When RbTl2NpBr6 (P2_1/c, #14) is calculated with r2SCAN+U, the magnetic moment is 0.40 μB/atom. We ran HSE on Ba4Sr2La2Co4O15 (Cc, #9) and found that its calculated smallest direct gap is 3.13 eV. We ran r²SCAN on CaPt4B (P6/mmm) and found that its ε″ (interband, 0.5 eV) is 59, its ε″ (interband, 0.75 eV) is 42, its ε″ (interband, 1 eV) is 36, its ε″ (interband, 1.25 eV) is 36, its ε″ (interband, 1.5 eV) is 25 and its ε″ (interband, 2 eV) is 19. We ran r²SCAN on YGa3Al2 (C2/c, #15) and found that its mean Bader effective charge QB of Y is 1.59 e, its mean Bader effective charge QB of Ga is -0.64 e and its mean Bader effective charge QB of Al is 0.17 e. When Fr3Mn2O8 (R-3m) is calculated with r²SCAN, the Curie temperature is 42 K, the mean-field transition temperature TMF is 57 K, the Curie–Weiss temperature is 57 K and the magnon energy bandwidth is 95 meV. We ran r²SCAN on Co4Ni15Pd (P4/mmm, #123) and found that its NN Co–Ni separation is 2.43 Å, its nearest-neighbour Ni–Ni distance is 2.44 Å and its NN Ni–Pd separation is 2.51 Å. When YFe3Ge2 (P6_3/mmc, #194) is calculated with r²SCAN, the 450 nm reflectance is 43 %, the 550 nm reflectance is 50 %, the 633 nm reflectance is 57 % and the 650 nm reflectance is 58 %. When aluminum fluoride oxide (Pnma, #62) is calculated with r²SCAN, the stiffness matrix element C44 is 34.3 GPa, the stiffness matrix element C55 is 77.5 GPa and the stiffness matrix element C66 is 82.3 GPa. When CuMn3O8 (R-3m, #166) is calculated with r2SCAN+U+rVV10, the ε″ (interband, 0.5 eV) is 13, the ε″ (interband, 0.75 eV) is 1.9, the ε″ (interband, 1 eV) is 2.8, the ε″ (interband, 1.25 eV) is 4.2, the ε″ (interband, 1.5 eV) is 5.9 and the ε″ (interband, 2 eV) is 4.0. When strontium monoaluminate (C2, #5) is calculated with r²SCAN, the electron effective mass me* at 39° from a is 0.42 m_e, the me*[010] is 0.45 m_e and the electron m* at 39° relative to the a–b plane normal is 0.47 m_e. When Ti2TaZn (P4/mmm, #123) is calculated with r²SCAN, the avg. Im ε_inter for λ from 800 to 2500 nm is 36. We ran r2SCAN+rVV10 on KNaIn2Br4 (P2/m, #10) and found that its centre of gravity of the occupied Br 4p states with respect to the top of the valence band is -2.39 eV. We ran r²SCAN on the Mössbauer signal from 237Np nuclei in Np2H2TeS (P-3m1, #164) and found that its neptunium isomer shift referenced to NpAl2 is 27 mm/s. We ran r2SCAN+rVV10 on La5As4S (Immm, #71) and found that its ρλ along the worst axis is 43.1 ×10⁻¹⁶ Ω m². We ran r²SCAN on Nd3FeGaS7 (P63) and found that its M_tot (excl. 4f) is 0.00 μB per formula unit. When NiInGaO4 (Imma) is calculated with r2SCAN+U, the electron effective mass is 0.26 m_e.